First-principles data

| Compound | Symmetry | Method | Volume per atom [Å³/atom] |
|---|---|---|---|
| cubic OsTaLiGe | F$\bar{4}$3m, #216 | PET-OMat-S+D3(BJ) (machine-learned potential) | 14 |
| tetragonal Al$_{5}$IrLa | P4/mmm, #123 | vdW-DF | 20 |